monoclinic ZrO2 [P21/c], Al on Zr's site next to Ta on Zr's site, charge +1, spin 1/2, about C1 symmetry, nucleus: Zr with 7 O at 2.04 to 2.31 Å, 2.31 Å from the atom with the most spin by PBEsol on HSE06 geometries (remark: a lower, rearranged state exists; the isotropic part is numerically unsure by about 3 MHz; the isotropic part lacks core polarization) → ⁹¹Zr Fermi contact term A_iso 7.64 MHz
HfZrO4 (hafnium zirconate) [#7], O_i–Ta_Hf, polar orthorhombic phase, Hf and Zr in alternate (001) planes, charge -2, spin 1/2, about C1 symmetry, nucleus: Zr with 7 O at 2.03 to 2.30 Å, 3.42 Å from the atom with the most spin by PBEsol on HSE06 geometries (remark: hardly checked against measurements for such a metal; the isotropic part is numerically unsure by about 3 MHz; the isotropic part lacks core polarization) → ⁹¹Zr Fermi contact term A_iso -0.78 MHz